Simulation summary

HSE06 predicts that MnPt2Co3 (C2/m) (+0.75% uniaxial strain along [010]) (remark: doubtful: the cell isn't fully relaxed) has an electronic DOS in a window of about ±0.2 eV centered on the Fermi energy of 0.297 states/eV per atom, a spin polarization ratio near the Fermi energy of -33.22 %, a largest single-site spin moment (m_max) of 4.163 μ_B, an E_strained − E_unstrained of 7.240 meV/atom and a tension-positive uniaxial stress of -1.409 GPa. HSE06 predicts that CoPb (C2/m) has an electronic DOS in a window of about ±0.2 eV centered on the Fermi energy of 0.404 states/eV per atom. LAK gives MoAg4 (I4/m) an electronic DOS in a window of about ±0.2 eV centered on the Fermi energy of 0.398 states/eV per atom, a spin polarization ratio near the Fermi energy of -5.21 % and a largest single-site spin moment (m_max) of 3.010 μ_B. HSE12 gives LaFe2Zn2C (P4/mmm) an electronic DOS in a window of about ±0.2 eV centered on the Fermi energy of 0.322 states/eV per atom, a spin polarization ratio near the Fermi energy of 15.88 % and a largest single-site spin moment (m_max) of 3.025 μ_B. HSE06 gives IrPt5 (C2/m) (at 8 GPa) an electronic DOS in a window of about ±0.2 eV centered on the Fermi energy of 0.989 states/eV per atom. HSE06 gives Au3Cu (Pmmn) ((001)-plane biaxial strain: -1.6%) (remark: doubtful: the k-mesh, or the interpolation on it, may be too coarse) an electronic DOS in a window of about ±0.2 eV centered on the Fermi energy of 0.237 states/eV per atom. HSE06+D3(BJ) gives sudovikovite (PtSe2) (-1% uniaxial strain parallel to [11-20]) an electronic DOS in a window of about ±0.2 eV centered on the Fermi energy of 0.056 states/eV per atom. HSE06 gives NbCo3B2 (P6/mmm) an electronic DOS in a window of about ±0.2 eV centered on the Fermi energy of 0.297 states/eV per atom. PBEsol predicts that NiCu5 (Cmmm) (P = 5 GPa) has an electronic DOS in a window of about ±0.2 eV centered on the Fermi energy of 0.377 states/eV per atom. r2SCAN predicts that NbWCoCu (Pmm2) has an electronic DOS in a window of about ±0.2 eV centered on the Fermi energy of 0.673 states/eV per atom and a mean Fermi speed of 3.732 10⁵ m/s. PBEsol+SOC gives TaRhCoPt (Pmmm) (+1% uniaxial strain parallel to [001]) an electronic DOS in a window of about ±0.2 eV centered on the Fermi energy of 0.542 states/eV per atom, a largest single-site spin moment (m_max) of 0.678 μ_B and a largest orbital moment magnitude on any atom of 0.018 μ_B. HSEsol predicts that AuAg (R-3m) has an electronic DOS in a window of about ±0.2 eV centered on the Fermi energy of 0.228 states/eV per atom and a mean Fermi speed of 15.90 10⁵ m/s. rev-vdW-DF2 predicts that NbTiMoS6 (P3m1) has an electronic DOS in a window of about ±0.2 eV centered on the Fermi energy of 0.472 states/eV per atom. PBEsol predicts that ordered Ta0.5Nb0.5Mo (Pmmm) ((010)-plane biaxial strain: -1%) has an electronic DOS in a window of about ±0.2 eV centered on the Fermi energy of 0.639 states/eV per atom, a mean Fermi speed of 7.096 10⁵ m/s, an E_strained − E_unstrained of 3.251 meV/atom and a half-trace of the in-plane stress tensor (compression negative) of -3.442 GPa. MS-PBEl predicts that MgSn3C (Pm-3m) has an electronic DOS in a window of about ±0.2 eV centered on the Fermi energy of 0.593 states/eV per atom. PBEsol gives Cu2Al3 (P-3m1) ((10-10)-plane biaxial strain: -0.8%) an electronic DOS in a window of about ±0.2 eV centered on the Fermi energy of 0.257 states/eV per atom, an E_strained − E_unstrained of 1.127 meV/atom and a half-trace of the in-plane stress tensor (compression negative) of -1.583 GPa. vdW-DF-cx gives Ta4Mo3 (P6/mmm) an electronic DOS in a window of about ±0.2 eV centered on the Fermi energy of 0.936 states/eV per atom. r2SCAN predicts that Sc2Nb2Fe2SiGe3 (Cm) ((100)-plane biaxial strain: -0.75%) has an electronic DOS in a window of about ±0.2 eV centered on the Fermi energy of 0.639 states/eV per atom, an E_strained − E_unstrained of 1.510 meV/atom and a half-trace of the in-plane stress tensor (compression negative) of -2.084 GPa. PBEsol+SOC gives Pd6CoAl2 (Fmmm) an electronic DOS in a window of about ±0.2 eV centered on the Fermi energy of 0.872 states/eV per atom, a largest single-site spin moment (m_max) of 1.800 μ_B and a largest orbital moment magnitude on any atom of 0.189 μ_B. r2SCAN predicts that GdY2Ag3In3 (Amm2) ((001)-plane biaxial strain: -0.5%) has an electronic DOS in a window of about ±0.2 eV centered on the Fermi energy of 0.400 states/eV per atom, a spin polarization ratio near the Fermi energy of -6.69 % and a largest single-site spin moment (m_max) of 6.872 μ_B. HSE06 predicts that YbNiIn2 (Cmcm) (-1% uniaxial strain parallel to [010]) has an electronic DOS in a window of about ±0.2 eV centered on the Fermi energy of 0.356 states/eV per atom. r2SCAN gives B19 WIr (Pmma) ([001], [100] shear strain component = +3.38%) an electronic DOS in a window of about ±0.2 eV centered on the Fermi energy of 0.589 states/eV per atom, a mean Fermi speed of 5.621 10⁵ m/s, an E_strained − E_unstrained of 9.051 meV/atom and a shear stress τ of 5.814 GPa. PBEsol+SOC predicts that W6NiGa (Pm-3) has an electronic DOS in a window of about ±0.2 eV centered on the Fermi energy of 0.616 states/eV per atom. LDA gives CoNi3PbGe (P3m1) an electronic DOS in a window of about ±0.2 eV centered on the Fermi energy of 0.868 states/eV per atom and a largest single-site spin moment (m_max) of 0.000 μ_B. PBEsol gives Fe5Pt4Co (P4/mmm) an electronic DOS in a window of about ±0.2 eV centered on the Fermi energy of 0.774 states/eV per atom, a spin polarization ratio near the Fermi energy of -46.35 %, a Hill shear modulus of 103.9 GPa, a VRH Young's modulus of 270.5 GPa, a C11 of 412.3 GPa and a C12 of 94.28 GPa. PBEsol predicts that rutile VO2 has an electronic DOS in a window of about ±0.2 eV centered on the Fermi energy of 0.507 states/eV per atom, a spin polarization ratio near the Fermi energy of 81.73 % and a largest single-site spin moment (m_max) of 0.861 μ_B. OFR2 predicts that NbCu7 (Fm-3m) (cell parameters taken from NbCo7) has an electronic DOS in a window of about ±0.2 eV centered on the Fermi energy of 0.920 states/eV per atom. MS1 predicts that CrB-type ScSi (P = 8 GPa) has an electronic DOS in a window of about ±0.2 eV centered on the Fermi energy of 0.462 states/eV per atom and a mean Fermi speed of 4.777 10⁵ m/s. r2SCAN gives Pd2AuSn (P4/mmm) an electronic DOS in a window of about ±0.2 eV centered on the Fermi energy of 0.621 states/eV per atom. PBEsol predicts that Hf4C2AsS (P-6m2) (+1% uniaxial strain along [0001], other dimensions held) has an electronic DOS in a window of about ±0.2 eV centered on the Fermi energy of 0.323 states/eV per atom, an E_strained − E_unstrained of 1.370 meV/atom and a tension-positive uniaxial stress of 3.199 GPa. r2SCAN gives CoCuAuNi2 (P4mm) ((001)-plane biaxial strain: +0.8%) an electronic DOS in a window of about ±0.2 eV centered on the Fermi energy of 0.851 states/eV per atom, a spin polarization ratio near the Fermi energy of -63.33 %, a largest single-site spin moment (m_max) of 2.072 μ_B, an E_strained − E_unstrained of 0.293 meV/atom and a half-trace of the in-plane stress tensor (compression negative) of 0.582 GPa. rSCAN gives Mn2CoAl3 (P4/mmm) an electronic DOS in a window of about ±0.2 eV centered on the Fermi energy of 0.332 states/eV per atom, a spin polarization ratio near the Fermi energy of -25.49 % and a largest single-site spin moment (m_max) of 2.618 μ_B.